DFT-PBEsol gives CoFe6Ni7 (P4/mmm) (at 1.5 GPa) an atomic volume of 10.6 Å3/atom.
DFT-HSE06 gives Cd5HgSTe5 (Pmm2) an atomic volume of 33.5 Å3/atom.
DFT-PBEsol predicts that Ba4AgAu2Bi (R3m) (R3m order with 75% unlike pairs) has an atomic volume of 32.7 Å3/atom.
DFT-r2SCAN predicts that Zr4SnC2Sb (P-6m2) (at 9 GPa) has an atomic volume of 17.1 Å3/atom.
Stillinger-Weber (force field) gives Cd3ZnS3Te (P3m1) (-2% axial strain in the [11-20] direction) an atomic volume of 25.2 Å3/atom.
DFT-r2SCAN gives Ir2CuAl4 (R-3m) an atomic volume of 14.6 Å3/atom.
HISS predicts that TaFe4Hg (F-43m) has an atomic volume of 14.6 Å3/atom.
GFN1-xTB (tight binding) predicts that In3GaN3Sb (P3m1) (+1% axial strain in the [0001] direction) (remark: doubtful: this method may have relaxed the cell to another structure than the given one) has an atomic volume of 17.3 Å3/atom.
MACE-MPA-0 (machine-learned potential) gives Ni2AuIn (P4/mmm) an atomic volume of 14.9 Å3/atom.
DFT-r2SCAN predicts that BaAuO2 (Cmmm) (remark: doubtful: two programs disagree under PBEsol) has an atomic volume of 17.8 Å3/atom.
DFT-r2SCAN predicts that AuZrP2 (P4/nmm) has an atomic volume of 17.2 Å3/atom.
PBEsol+U predicts that Ba2FePbO6 (Fm-3m) (at 6 GPa) (remark: not the ground state) has an atomic volume of 13.3 Å3/atom.